We ran TASK on r2SCAN+rVV10 geometries on a w-Al0.67Sc0.33N(0001) capacitor (Mo(110) electrodes, shorted, V = 0) (8 cation planes thick, ordered alloy with zigzag chains of the rarer cation, bcc Mo strained to fit the film, abrupt single-domain model, with Ta in place of the metal of the electrode's first plane at its top interface, polarized away from the top interface) (remark: the same calculation in HSE06 missed its lab check) and found that its electron barrier height for polarization directed away from the interface is 1.03 eV, its electron Schottky barrier height with polarization pointing toward the interface is 1.83 eV, its hole barrier Φ_h at the interface with negative bound polarization charge is 2.98 eV and its Φ_p (P pointing toward the interface) is 2.18 eV.

When a polar orthorhombic Hf0.5Zr0.5O2(111) thin film (space group Pca2_1) with iridium (111) top and bottom electrodes shorted together (6 cation planes thick, ordered alloy, fcc Ir strained to fit the film, abrupt single-domain model, polarization counted from cubic fluorite, with 1/2 F added for each outermost cation at its top interface, polarized away from the top interface) is calculated with HSE06 band edges on the r2SCAN+rVV10 line-up (remark: this method missed its lab check), the electron barrier height for polarization directed away from the interface is 2.77 eV, the electron Schottky barrier height with polarization pointing toward the interface is 2.75 eV, the hole barrier Φ_h at the interface with negative bound polarization charge is 2.96 eV and the Φ_p (P pointing toward the interface) is 2.99 eV.

We ran r2SCAN+rVV10 on ferroelectric t-PbTiO3(001) (P4mm) between (001)-oriented copper plates with no voltage across them (film of 16 cation layers, bottom termination TiO2, top termination PbO, face-centred cubic Cu electrodes matched to the film lattice, ideal abrupt interfaces, single-domain, P directed away from the bottom interface) (remark: the same calculation in HSE06 missed its lab check; the electrode is strained by up to 8.7%; a band edge is near the Fermi level in r2SCAN+rVV10, so carriers may spill into the film) and found that its electron barrier height for polarization directed away from the interface is 1.00 eV, its electron Schottky barrier height with polarization pointing toward the interface is 0.25 eV, its hole barrier Φ_h at the interface with negative bound polarization charge is 1.02 eV and its Φ_p (P pointing toward the interface) is 1.77 eV.

We ran PBEsol with a finer k-mesh on r2SCAN+rVV10 geometries on ferroelectric t-PbTiO3(001) (P4mm) between (001)-oriented platinum plates with no voltage across them (17 cation planes thick, ending in TiO2, fcc Pt strained to fit the film, abrupt single-domain model, with Al in place of all the outermost cations at its top interface, polarized toward the top interface, reached by spontaneous reversal from the opposite polarity) (remark: the same calculation in HSE06 missed its lab check; carriers spilled into the film in r2SCAN+rVV10, so barriers and fields reflect a pinned band edge, not the interface) and found that its electron barrier height for polarization directed away from the interface is 0.56 eV, its electron Schottky barrier height with polarization pointing toward the interface is -0.06 eV, its hole barrier Φ_h at the interface with negative bound polarization charge is 1.09 eV and its Φ_p (P pointing toward the interface) is 1.70 eV.

When (001)-oriented polar orthorhombic Hf0.5Zr0.5O2 (space group Pca2_1) between short-circuited tantalum-terminated TaN(111) electrodes (8 cation planes across the film, ordered alloy, misfit taken up by straining the rock-salt TaN, abrupt single-domain approximation, P measured from cubic fluorite, 1/2 H inserted per terminal cation at the top interface, upward polarization) is calculated with r2SCAN+rVV10 (remark: the same calculation in HSE06 missed its lab check; an electrode reconstructed), the electron barrier height for polarization directed away from the interface is 1.04 eV, the electron Schottky barrier height with polarization pointing toward the interface is 0.95 eV, the hole barrier Φ_h at the interface with negative bound polarization charge is 3.60 eV and the Φ_p (P pointing toward the interface) is 3.68 eV.

When a w-Al0.67Sc0.33N(0001) capacitor (W(110) electrodes, shorted, V = 0) (8 cation planes thick, ordered alloy with zigzag chains of the rarer cation, bcc W strained to fit the film, abrupt single-domain model, with 2/3 N added for each outermost cation at its top interface, polarized away from the top interface) is calculated with HSE06 band edges on the r2SCAN+rVV10 line-up (remark: this method missed its lab check; an electrode reconstructed), the electron barrier height for polarization directed away from the interface is 2.24 eV, the electron Schottky barrier height with polarization pointing toward the interface is 1.77 eV, the hole barrier Φ_h at the interface with negative bound polarization charge is 1.92 eV and the Φ_p (P pointing toward the interface) is 2.39 eV.

When a wurtzite-phase Zn0.67Mg0.33O (0001) layer between two grounded Zr-terminated ZrN (111) contacts (single-domain film of 8 cation layers, zigzag-chain ordering of the minority cation, NaCl-type ZrN coherently strained to the film) is calculated with PBEsol on r2SCAN+rVV10 geometries (remark: the same calculation in HSE06 missed its lab check; an interface reacted; carriers spilled into the film in r2SCAN+rVV10, so barriers and fields reflect a pinned band edge, not the interface), the electron barrier height for polarization directed away from the interface is -0.31 eV, the electron Schottky barrier height with polarization pointing toward the interface is -0.90 eV, the hole barrier Φ_h at the interface with negative bound polarization charge is 1.92 eV and the Φ_p (P pointing toward the interface) is 2.52 eV.

We ran RPBE on r2SCAN+rVV10 geometries on a shorted metal-ferroelectric-metal structure of Pca2_1 Hf0.5Zr0.5O2(001) with Mo(110) as top and bottom electrodes (8 cation planes thick, ordered alloy, bcc Mo strained to fit the film, abrupt single-domain model, polarization counted from cubic fluorite, with Zr in place of all the outermost cations at its top interface, polarized toward the top interface) (remark: the same calculation in HSE06 missed its lab check) and found that its electron barrier height for polarization directed away from the interface is 1.47 eV, its electron Schottky barrier height with polarization pointing toward the interface is 1.99 eV, its hole barrier Φ_h at the interface with negative bound polarization charge is 2.70 eV and its Φ_p (P pointing toward the interface) is 2.18 eV.

We ran r2SCAN+rVV10 on (001)-oriented polar orthorhombic Hf0.5Zr0.5O2 (space group Pca2_1) between short-circuited titanium-terminated TiN(111) electrodes (8 cation planes thick, ordered alloy, at +1% biaxial strain, rock-salt TiN strained to fit the film, abrupt single-domain model, polarization counted from cubic fluorite) (remark: the same calculation in HSE06 missed its lab check) and found that its electron barrier height for polarization directed away from the interface is 0.80 eV, its electron Schottky barrier height with polarization pointing toward the interface is 0.69 eV, its hole barrier Φ_h at the interface with negative bound polarization charge is 3.81 eV and its Φ_p (P pointing toward the interface) is 3.91 eV.

When a shorted capacitor of wurtzite AlN (0001) between Pt(111) electrodes (8 cation planes thick, fcc Pt strained to fit the film, abrupt single-domain model, with 1 N removed and 1 O added for each outermost cation at its top interface, polarized toward the top interface) is calculated with r2SCAN+rVV10 (remark: the same calculation in HSE06 missed its lab check; an electrode reconstructed), the electron barrier height for polarization directed away from the interface is 3.38 eV, the electron Schottky barrier height with polarization pointing toward the interface is 0.73 eV, the hole barrier Φ_h at the interface with negative bound polarization charge is 1.46 eV and the Φ_p (P pointing toward the interface) is 4.11 eV.

We ran PBEsol with a finer k-mesh on r2SCAN+rVV10 geometries on a short-circuited capacitor of tetragonal P42/nmc HfO2(100) with N-terminated TiN(111) electrodes (8 cation planes, same lattice as the polar phase, pseudocubic indices, fourfold axis parallel to the film plane along the polar phase's long axis, rock-salt TiN electrodes strained onto the film, abrupt monodomain) (remark: the same calculation in HSE06 missed its lab check; an electrode reconstructed) and found that its average electron Schottky barrier of the top and bottom interfaces is 1.67 eV and its mean VBO of the two electrode interfaces (E_F − E_V) is 2.80 eV.

We ran PBEsol with a finer k-mesh on r2SCAN+rVV10 geometries on a shorted metal-ferroelectric-metal structure of Pca2_1 HfO2(001) with Mo(110) as top and bottom electrodes (8 cation planes thick, bcc Mo strained to fit the film, abrupt single-domain model, polarization counted from cubic fluorite, with 1/2 O removed and 1/2 N added for each outermost cation at its top interface, polarized away from the top interface) (remark: the same calculation in HSE06 missed its lab check) and found that its electron barrier height for polarization directed away from the interface is 1.81 eV, its electron Schottky barrier height with polarization pointing toward the interface is 2.09 eV, its hole barrier Φ_h at the interface with negative bound polarization charge is 2.58 eV and its Φ_p (P pointing toward the interface) is 2.30 eV.

We ran PBEsol on r2SCAN+rVV10 geometries on a shorted capacitor of polar (Pca21) ZrO2 (001) between Zr-ended ZrB2(0001) electrodes (8 cation planes thick, AlB2-type ZrB2 strained to fit the film, abrupt single-domain model, polarization counted from cubic fluorite) (remark: the same calculation in HSE06 missed its lab check; the film became distorted at an interface) and found that its electron barrier height for polarization directed away from the interface is 0.75 eV, its electron Schottky barrier height with polarization pointing toward the interface is 0.33 eV, its hole barrier Φ_h at the interface with negative bound polarization charge is 3.07 eV and its Φ_p (P pointing toward the interface) is 3.49 eV.

When a shorted metal-ferroelectric-metal structure of Pca2_1 HfO2(001) with W(110) as top and bottom electrodes (8 cation planes thick, bcc W strained to fit the film, abrupt single-domain model, polarization counted from cubic fluorite, with 1 O added for each outermost cation at its top interface, polarized toward the top interface) is calculated with PBEsol on r2SCAN+rVV10 geometries (remark: the same calculation in HSE06 missed its lab check), the electron barrier height for polarization directed away from the interface is 1.51 eV, the electron Schottky barrier height with polarization pointing toward the interface is 1.54 eV, the hole barrier Φ_h at the interface with negative bound polarization charge is 2.85 eV and the Φ_p (P pointing toward the interface) is 2.82 eV.

When a polar orthorhombic Hf0.5Zr0.5O2(111) thin film (space group Pca2_1) with rhodium (111) top and bottom electrodes shorted together (6 cation planes thick, ordered alloy, fcc Rh strained to fit the film, abrupt single-domain model, polarization counted from cubic fluorite, with 1/2 O added and 1/2 H added for each outermost cation at its top interface, polarized toward the top interface) is calculated with PBEsol with a finer k-mesh on r2SCAN+rVV10 geometries (remark: the same calculation in HSE06 missed its lab check), the electron barrier height for polarization directed away from the interface is 1.85 eV, the electron Schottky barrier height with polarization pointing toward the interface is 2.21 eV, the hole barrier Φ_h at the interface with negative bound polarization charge is 2.17 eV and the Φ_p (P pointing toward the interface) is 1.81 eV.

We ran LDA on r2SCAN+rVV10 geometries on a shorted capacitor of polar (Pca21) Hf0.5Zr0.5O2 (111) between Pt(111) electrodes (6 cation planes thick, ordered alloy, fcc Pt strained to fit the film, abrupt single-domain model, polarization counted from cubic fluorite, with Y in place of all the outermost cations and 1/2 O removed for each outermost cation at its top interface, polarized toward the top interface) (remark: the same calculation in HSE06 missed its lab check; an electrode reconstructed) and found that its electron barrier height for polarization directed away from the interface is 2.02 eV, its electron Schottky barrier height with polarization pointing toward the interface is 2.33 eV, its hole barrier Φ_h at the interface with negative bound polarization charge is 1.89 eV and its Φ_p (P pointing toward the interface) is 1.58 eV.

We ran PBEsol with a finer k-mesh on r2SCAN+rVV10 geometries on a polar orthorhombic HfO2(111) thin film (space group Pca2_1) with gold (111) top and bottom electrodes shorted together (6 cation layers thick, fcc Au strained to match the film, abrupt interfaces, single domain, polarization referenced to cubic fluorite) (remark: the same calculation in HSE06 missed its lab check; the electrode is strained by up to 7.7%; an electrode reconstructed) and found that its electron barrier height for polarization directed away from the interface is 2.32 eV, its electron Schottky barrier height with polarization pointing toward the interface is 1.80 eV, its hole barrier Φ_h at the interface with negative bound polarization charge is 2.05 eV and its Φ_p (P pointing toward the interface) is 2.56 eV.

We ran LDA on r2SCAN+rVV10 geometries on a shorted capacitor of tetragonal (P42/nmc) Hf0.5Zr0.5O2 (100) between RuAl(110) electrodes (8 cation planes thick, ordered alloy, clamped to the polar phase's lattice, pseudocubic indices, fourfold axis in the plane along the polar phase's long axis, CsCl-type RuAl strained to fit the film, abrupt single-domain model) (remark: the same calculation in HSE06 missed its lab check) and found that its average electron Schottky barrier of the top and bottom interfaces is 1.00 eV and its mean VBO of the two electrode interfaces (E_F − E_V) is 3.21 eV.

When a shorted PbTiO3 FeCAP (P4mm phase, (001) orientation) with SrO-terminated SrRuO3(001) on both sides (17 cation planes thick, ending in TiO2, cubic perovskite SrRuO3 strained to fit the film, abrupt single-domain model, with Nb in place of all the outermost cations at its top interface, polarized away from the top interface, reached by spontaneous reversal from the opposite polarity) is calculated with PBEsol with a finer k-mesh on r2SCAN+rVV10 geometries (remark: the same calculation in HSE06 missed its lab check; sensitive to the k-mesh; carriers spilled into the film in r2SCAN+rVV10, so barriers and fields reflect a pinned band edge, not the interface; electrons in the film probably pin an interface's barrier), the electron barrier height for polarization directed away from the interface is 0.38 eV, the electron Schottky barrier height with polarization pointing toward the interface is -0.30 eV, the hole barrier Φ_h at the interface with negative bound polarization charge is 1.28 eV and the Φ_p (P pointing toward the interface) is 1.96 eV.

When wurtzite AlN(0001) sandwiched between short-circuited Ru(0001) electrodes (16 cation layers, hexagonal close-packed Ru strained to fit the film, sharp single-domain model) is calculated with TASK on r2SCAN+rVV10 geometries (remark: the same calculation in HSE06 missed its lab check; sensitive to the k-mesh), the electron barrier height for polarization directed away from the interface is 3.90 eV, the electron Schottky barrier height with polarization pointing toward the interface is 4.00 eV, the hole barrier Φ_h at the interface with negative bound polarization charge is 2.11 eV and the Φ_p (P pointing toward the interface) is 2.01 eV.

When a tetragonal P4mm BaTiO3(001) slab between two Co-terminated CoAl(001) contacts held at the same potential (ferroelectric thickness 17 cation layers, TiO2 terminal planes, CsCl-structure CoAl contacts strained to match the film, ideally abrupt interfaces, one domain) is calculated with PBEsol in Quantum ESPRESSO on r2SCAN+rVV10 geometries (remark: the same calculation in HSE06 missed its lab check; carriers spilled into the film in r2SCAN+rVV10, so barriers and fields reflect a pinned band edge, not the interface), the electron barrier height for polarization directed away from the interface is 0.45 eV, the electron Schottky barrier height with polarization pointing toward the interface is -0.16 eV, the hole barrier Φ_h at the interface with negative bound polarization charge is 1.37 eV and the Φ_p (P pointing toward the interface) is 1.98 eV.

When a shorted capacitor of wurtzite Al0.67Sc0.33N (0001) on Pt(111) and under W-ended WN(0001) (8 cation planes thick, ordered alloy with zigzag chains of the rarer cation, fcc Pt and NiAs-type WN strained to fit the film, abrupt single-domain model, polarized away from the top interface) is calculated with RPBE on r2SCAN+rVV10 geometries (remark: the same calculation in HSE06 missed its lab check), the electron barrier height for polarization directed away from the interface is 0.63 eV, the electron Schottky barrier height with polarization pointing toward the interface is 2.01 eV, the hole barrier Φ_h at the interface with negative bound polarization charge is 2.43 eV and the Φ_p (P pointing toward the interface) is 1.05 eV.

We ran RPBE on r2SCAN+rVV10 geometries on (001)-oriented polar orthorhombic ZrO2 (space group Pca2_1) between short-circuited carbon-terminated TaC(111) electrodes (thickness: 8 cation planes, electrodes: TaC (B1) strained to the film, model: abrupt single-domain, P reference: cubic fluorite) (remark: the same calculation in HSE06 missed its lab check; an electrode reconstructed) and found that its electron Schottky barrier height with polarization pointing toward the interface is 2.06 eV and its Φ_p (P pointing toward the interface) is 1.94 eV.

When a w-AlN(0001) capacitor (Al(111) electrodes, shorted, V = 0) (film thickness 12 cation planes, face-centered cubic aluminum strained in-plane to match the film, atomically sharp interfaces, single-domain state) is calculated with RPBE on r2SCAN+rVV10 geometries (remark: the same calculation in HSE06 missed its lab check; an electrode reconstructed), the electron barrier height for polarization directed away from the interface is 1.90 eV, the electron Schottky barrier height with polarization pointing toward the interface is 2.00 eV, the hole barrier Φ_h at the interface with negative bound polarization charge is 2.45 eV and the Φ_p (P pointing toward the interface) is 2.35 eV.

We ran PBEsol with a finer k-mesh on r2SCAN+rVV10 geometries on (001)-oriented polar orthorhombic ZrO2 (space group Pca2_1) between short-circuited titanium-terminated TiC(111) electrodes (thickness: 8 cation planes, electrodes: TiC (B1) strained to the film, model: abrupt single-domain, P reference: cubic fluorite) (remark: the same calculation in HSE06 missed its lab check; the film became distorted at an interface) and found that its electron barrier height for polarization directed away from the interface is 0.45 eV, its electron Schottky barrier height with polarization pointing toward the interface is 0.35 eV, its hole barrier Φ_h at the interface with negative bound polarization charge is 3.38 eV and its Φ_p (P pointing toward the interface) is 3.49 eV.

We ran spin-polarized r2SCAN+rVV10 on geometries relaxed without spin on a short-circuited asymmetric capacitor of tetragonal BaTiO3 (001) (P4mm) on SrRuO3(001) with SrO termination, topped by Pt(001) (17-cation-plane film with TiO2 terminations, cubic-perovskite SrRuO3 and fcc Pt matched to the film in-plane lattice, sharp interfaces, single domain, P pointing toward the bottom interface after spontaneously switching from the opposite state) (remark: the same calculation in HSE06 missed its lab check; sensitive to spin; a band edge is near the Fermi level in r2SCAN+rVV10, so carriers may spill into the film) and found that its electron barrier height for polarization directed away from the interface is 0.40 eV, its electron Schottky barrier height with polarization pointing toward the interface is 0.15 eV, its hole barrier Φ_h at the interface with negative bound polarization charge is 1.82 eV and its Φ_p (P pointing toward the interface) is 2.07 eV.